Computed values

compound	space group	case	method	density of states within about 0.2 eV of the Fermi level [states/eV per atom]
TiP	P63/mmc	(11-20) surface, 8.6 Å film	DFT (LDA)	0.691
titania	-	film with its surfaces parallel to the (100) planes, roughly 9 Å in thickness, outermost O sites occupied by Te	RPBE	0.406